DFT results

Within HSE06, a Mg–Ti defect pair (Mg_Hf–Ti_Hf) in polar orthorhombic hafnia (space group Pca21) (remark: Mg_Hf–Ti_Hf(-4) may not be converged) is found to have a binding energy (positive if they attract) (Fermi level at the conduction band's bottom) of -0.58 eV.
Within r2SCAN+rVV10, the (010) face of AgZnInTe3 (space group Cm) (top layer AgZnInTe3, then AgZnInTe3) is found to have a tensile surface stress averaged over directions of 0.4 N/m.